| crystal | space group | system | theory | depth of empty surface states below the conduction band minimum [eV] | isotropic part of the surface stress tensor (positive for tension) [N/m] |
|---|---|---|---|---|---|
| BiCrO3 | Pnma | (100) surface, ending in 2 O over Bi | r2SCAN+U | 0.57 | 1.8 |
| PdTe2O5 | C2/c, #15 | (11-2) face, O termination above O and O | r2SCAN+rVV10 | 0.22 | 1.0 |